DFT results

In4LiI5 (#166)
functional: HISS+SOC
mean electron mass: 0.36 electron masses

LiCuZnSnS2Se2 (#1)
functional: TASK
mean electron mass: 0.26 electron masses

MgS2O6 (R3)
functional: PBEsol+D3(BJ)
mean electron mass: 0.80 electron masses

Ga4SiGeSe2 (#82)
functional: HISS
remark: doubtful
mean electron mass: 0.10 electron masses

SrBePH (#156)
functional: TASK
mean electron mass: 0.53 electron masses

Ga2Al4P5As (#156)
functional: mTASK
mean electron mass: 0.35 electron masses

MgCdZn2Se4 (R3m)
functional: DFT-PBEsol
mean electron mass: 0.10 electron masses

Zn6SeTe5 (#146)
functional: PBEsol+D3(BJ)
mean electron mass: 0.09 electron masses

YSbO4 (#141)
functional: r2SCAN+D3(BJ)-ATM
mean electron mass: 0.43 electron masses

Li2RbPS4 (#121)
functional: DFT-HSE06
mean electron mass: 0.61 electron masses

InAlPSb (#17)
functional: GAM
mean electron mass: 0.07 electron masses

Li2CaOS (#123)
functional: MS-PBEl
mean electron mass: 0.48 electron masses

Ba2SrTeS2 (#8)
functional: DFT (LDA)
remark: doubtful
mean electron mass: 0.42 electron masses

Ga5As3Se3 (Pmm2)
functional: HLE17
mean electron mass: 0.11 electron masses

BeMg3TeS3 (#160)
functional: r2SCAN+D4
mean electron mass: 0.37 electron masses

In5Ga2As7 (#119)
functional: AK13
mean electron mass: 0.05 electron masses